Computed values

When AlIn (Pmma) is calculated with PET-MAD-S 1.6 (machine-learned potential), the mixing enthalpy (reference states: Al and In, both in space group P63/mmc) is 172.3 meV/atom.